Crystal, Space group, System, Functional, Remark, Result
CsI₂, "C2/m, No. 12", +1% biaxial strain parallel to (100), DFT (PBEsol), -, static dielectric constant 10.9
GaSbAs2, R-3m, on the lattice of GaAlAs2, SOGGA, -, "density of states within about 0.2 eV of the Fermi level 0.286 states/eV per atom; mean Fermi velocity 13.56 10⁵ m/s; Drude plasma energy (mean over directions) 9.267 eV; Drude plasma energy (in the basal plane) 9.091 eV; Drude plasma energy (along c) 9.611 eV; resistivity times mean free path, ρλ (mean over directions) 8.658 10⁻¹⁶ Ω m²"
LuMgNO, "P4/mmm, No. 123", +2% biaxial strain parallel to (110), DFT (PBEsol), -, volume 12.1 Å³ per atom
Zn₂CdC₃N₆, "C2/m, No. 12", -, PET-OMat-S (machine-learned potential), -, volume 11.9 Å³ per atom
Mg₂SSe, "P3m1, No. 156", -, DFT (PBEsol), without LO-TO splitting, highest zone-center phonon frequency 331 cm⁻¹
FrAgS, "Cmcm, No. 63", -, DFT (r2SCAN), -, lowest optical phonon at the zone centre (negative if imaginary) 24.83 cm⁻¹; mean electronic relative permittivity 3.817; long-wavelength refractive index (mean over directions) 1.954
Nb₆Pt₃CuNi₂, "C2/m, No. 12", external pressure of 10 GPa, r²SCAN+SOC, -, theoretical band gap 0.00 eV
Cd2Sn2S3Se, Cm, -, hybrid DFT (HSE06), -, volume 25.3 Å³ per atom